First-principles data

- BaCd₂Cl₆ (barium cadmium chloride) in No. 162: r2SCAN+rVV10 magnetic moment 0.0 μB/atom
- β-yttrium disilicate: HSE06 with spin-orbit coupling where it matters, over all directions electron effective mass 0.55 m_e
- Ca₃Ni₂Sn₇ intermetallic in No. 65: r2SCAN formation energy -0.4 eV/atom
- ordered ZnTe₀.₅Se₀.₅ in No. 122: HSE06 theoretical least direct gap 2.22 eV, theoretical band gap with spin-orbit coupling 2.01 eV [lab value: ZnTe0.5Se0.5 (alloy, F-43m): band gap = 2.3 eV, band gap = 2.12 eV]